Task: estimate the r2SCAN molecular dynamics result for the recoil ejection of O from the surface of bare amorphous InGaZnO4 (kick along the outward normal to the O atom, which has 1 O-In and 1 O-Ga bonds to the surface and is outermost, 1.16 nm² cell at 0 K) (remark: not checked against measurements; a learned potential made the glass).
Answer: recoil ejection threshold 5.86 eV and recoil threshold in units of the frozen-atom removal energy 1.05

Task: estimate the r2SCAN molecular dynamics result for the recoil ejection of O from the surface of fluorinated monoclinic ZrO2(-111), with 18.0 F per nm² (kick along the outward normal to the O atom, which has 3 O-Zr bonds to the surface and lies 1.89 Å below the highest atom, 1.33 nm² cell at 0 K) (remark: not checked against measurements).
Answer: recoil ejection threshold 10.8 eV and recoil threshold in units of the frozen-atom removal energy 1.14

Q: What does r2SCAN molecular dynamics give for the recoil ejection of SiF from the surface of p(2×2)-reconstructed Si(100) slab (initially adsorbate-free, tilted dimers) with HF added at an areal density of 0.8 nm⁻² (whole SiF group kicked along the outward surface normal, 3 Si–Si bonds to the surface, group's Si atom 1.49 Å below the topmost atom, 1.18 nm² cell, 0 K) (remark: this method missed its lab check on differences between elements' cohesive energies; the threshold for a recoil of one of its atoms alone could be quite different)?
A: The recoil ejection threshold is 8.10 eV and the recoil threshold in units of the frozen-atom removal energy is 1.31.

Q: What does r2SCAN molecular dynamics give for the recoil ejection of Cu from the surface of bare Cu(111) surface (kick along the outward normal to the Cu atom, which has 9 Cu-Cu bonds to the surface and is outermost, 0.66 nm² cell at 0 K) (remark: this method missed its lab check on differences between elements' cohesive energies; may be off, as the trajectory didn't conserve energy well)?
A: The recoil ejection threshold is 5.03 eV and the recoil threshold in units of the frozen-atom removal energy is 1.07.

Q: What does r2SCAN molecular dynamics give for the recoil ejection of Ge from the surface of bare Ge(111), with adatoms and rest atoms (2×2) (kick along the outward normal to the Ge atom, which has 3 Ge-Ge bonds to the surface and lies 0.73 Å below the highest atom, 1.66 nm² cell at 0 K) (remark: this method missed its lab check on differences between elements' cohesive energies)?
A: The recoil ejection threshold is 5.92 eV and the recoil threshold in units of the frozen-atom removal energy is 1.11.

Q: What does r2SCAN molecular dynamics give for the recoil ejection of Ru from the surface of bare Ru(0001) (kick along the outward normal to the Ru atom, which has 9 Ru-Ru bonds to the surface and is outermost, 0.76 nm² cell at 0 K) (remark: this method missed its lab check on differences between elements' cohesive energies)?
A: The recoil ejection threshold is 8.29 eV and the recoil threshold in units of the frozen-atom removal energy is 1.03.

Task: estimate the r2SCAN molecular dynamics result for the recoil ejection of Al from the surface of bare Al(100) surface (kick 25° from the outward normal at a random open azimuth to the Al atom, which has 8 Al-Al bonds to the surface and is outermost, 1.27 nm² cell at 0 K) (remark: this method missed its lab check on differences between elements' cohesive energies).
Answer: recoil ejection threshold 5.63 eV and recoil threshold in units of the frozen-atom removal energy 1.34

Task: estimate the r2SCAN molecular dynamics result for the recoil ejection of Au from the surface of bare Au(111) surface (kick along the outward normal to the Au atom, which has 9 Au-Au bonds to the surface and is outermost, 0.87 nm² cell at 0 K) (remark: this method missed its lab check on differences between elements' cohesive energies).
Answer: recoil ejection threshold 4.40 eV and recoil threshold in units of the frozen-atom removal energy 1.06

Q: What does r2SCAN molecular dynamics give for the recoil ejection of H from the surface of SiO2 (amorphous, 1.4 free OH/nm²) (1.45 nm² slab at 0 K, outermost H launched along the outward normal, 1 bond to substrate O) (remark: not checked against measurements; a learned potential made the glass)?
A: The recoil ejection threshold is 7.05 eV and the recoil threshold in units of the frozen-atom removal energy is 1.32.

Q: What does r2SCAN molecular dynamics give for the recoil ejection of O from the surface of initially bare TiN(100), then modified (N replaced by 2 O: 1.4 per nm²) (0.71 nm² slab at 0 K, outermost O launched along the outward normal, 1 bond to substrate Ti) (remark: not checked against measurements)?
A: The recoil ejection threshold is 8.18 eV and the recoil threshold in units of the frozen-atom removal energy is 1.09.

Task: estimate the r2SCAN molecular dynamics result for the recoil ejection of Mg from the surface of bare MgO(100) (kick along the outward normal to the Mg atom, which has 5 Mg-O bonds to the surface and lies 0.04 Å below the highest atom, 1.41 nm² cell at 0 K) (remark: not checked against measurements).
Answer: recoil ejection threshold 12.3 eV and recoil threshold in units of the frozen-atom removal energy 1.10

Q: What does r2SCAN molecular dynamics give for the recoil ejection of O from the surface of fluorinated monoclinic HfO2(001), with 7.6 bridging F per nm² (kick along the outward normal to the O atom, which has 2 O-Hf bonds to the surface and lies 0.21 Å below the highest atom, 1.06 nm² cell at 0 K) (remark: not checked against measurements)?
A: The recoil ejection threshold is 10.4 eV and the recoil threshold in units of the frozen-atom removal energy is 1.06.